Computed values

Within PBEsol + transition-state theory with r2SCAN vibrations, the Zr self-interstitial in zirconium disilicide [Cmcm, #63] (remark: the same calculation in r2SCAN missed its lab check on diffusion in compounds; a lower path may exist) is found to have a log10 of the defect diffusion coefficient along the c axis in cm²/s at 300 °C of -7.2.